Compound, Space group, System, Method, Remark, Result
Li2BiSbSe4, P2/m, on the lattice of Li2BiSbS4, HSE06 hybrid DFT, -, theoretical energy gap 1.09 eV
SrAgI3Br3, "P1, No. 1", -, SOGGA, doubtful: the cell and its end members may not have kept one structure, ΔE_mix vs. P-1 SrAgBr6 and P-1 SrAgI6 -10.23 meV per atom